Calculated properties

formula; space group; method; result
rhombohedral Sr5Re2O12; R-3, no. 148; r2SCAN; "ρ 6.12 g/cc; energy relative to competing phases 70 meV/atom; cohesive energy (E_coh) 5.67 eV atom⁻¹"
hexagonal Zr2TiCu3; P63/mmc, no. 194; PBEsol; "ρ 7.53 g/cc; DOS(EF) 1.04 per eV per atom"
tetragonal perovskite BiCoO3; -; r2SCAN+rVV10; "ρ 8.17 g/cc; energy relative to competing phases 52 meV/atom; cohesive energy (E_coh) 4.53 eV atom⁻¹"
K2NiTe2; Immm; r2SCAN+rVV10; "ρ 4.27 g/cc; energy relative to competing phases 36 meV/atom; cohesive energy (E_coh) 3.14 eV atom⁻¹"